Simulation summary

When a C atom (bonded to H and 2 O) of intact adsorbed HCOOH on (-111)-oriented monoclinic HfO2 with a hydroxylated surface holding 2.3 terminal OH, 2.3 bridged OH and 2.3 H2O per square nanometre (adsorbed at an areal density of 0.76/nm²) is calculated with PBEsol ΔSCF on r²SCAN+rVV10 geometries (remark: its lab check passed, but had no case like this; at best metastable, as a reacted form is lower; less sure, as electrons probably drifted into a level that the hole pulls down), the core-level C 1s binding energy (from the vacuum level of the adsorbate-free surface, calibrated to one measured line) is 293.82 eV.

We ran rev-vdW-DF2 on the band of the symmetric C-H stretch of CH2 bonded to C and O (mixed with the symmetric C-H stretch of CH3 bonded to C; one mode per cell) at the reacting site after the step O-H* + SiMe3(OEt) → O-SiMe2(OEt)* + CH4 on a-SiO2 surface at a coverage of 4.1 OH/nm² (1.5 nm² surface cell) (remark: such values missed their lab check in r2SCAN+rVV10; one small patch, and a learned potential made the glass; the product may have lower forms) and found that its harmonic wavenumber is 2938 cm-1.